| Compound | Space group | Case | Method | Remark | Formation energy relative to that of off-center N on Si's site [eV] | ΔEf relative to the most stable N site (Ni-rich limit set by E_f = 0 for a native defect) [eV] | ΔEf relative to the most stable N site (Si-rich limit set by E_f = 0 for a native defect) [eV] | ΔEf relative to the most stable N site (midpoint chemical potentials) [eV] |
|---|---|---|---|---|---|---|---|---|
| NiSi2 | Fm-3m | interstitial N next to a vacancy of Si, in a hole beside the vacant site | r²SCAN | not checked against measurements; the real crystal may never be dilute in its defects | -0.31 | 0.04 | 1.98 | 0.85 |